Calculated properties

Compound, Symmetry, Theory, m_e* at 8° from [101̄] [m₀], Conduction-band effective mass along b [m₀], m_e* at 10° from [101] [m₀]
Pb₂MgSnCl₈, "P2/m, monoclinic", r2SCAN+rVV10, 0.50, 0.88, 5.6